Computed values

Compound, Symmetry, Case, Theory, Remark, Result
ordered Hf0.5Zr0.5O2, #7, "N–F complex (NO–FO), polar orthorhombic phase, Hf and Zr in alternate (001) planes, charge -1, spin 1/2, on the O site with 1 Hf and 2 Zr at a mean 2.11 Å and the O site with 2 Hf and 2 Zr at a mean 2.19 Å, about C1 symmetry, nucleus: Hf with 7 O at 2.05 to 2.26 Å, 3.24 Å from the atom with the most spin", r²SCAN on HSE06 geometries, hardly checked against measurements for such a metal; the isotropic part lacks core polarization, ¹⁷⁷Hf isotropic hyperfine parameter a_iso -12.7 MHz; dipolar ¹⁷⁷Hf hyperfine coupling constant T (A∥ = a_iso + 2T) 2.50 MHz
"Lu-doped layered hexagonal GaN (33.3% of cation sites, layers held flat)", -, "εxx = εyy = +3% referred to the wurtzite phase's (0001) plane, one SQS realization, Ga32Lu16N48", r²SCAN+rVV10, -, mean Bader charge on Ga atoms 1.65 e; mean Bader charge on Lu atoms 1.95 e; mean Bader charge on N atoms -1.75 e